First-principles data

Formula; Space group; Method; Mean Rh–neighbor distance (12 nearest neighbors) [Å]
orthorhombic RhPtNi2Cu4; Fmm2, no. 42; r2SCAN; 2.595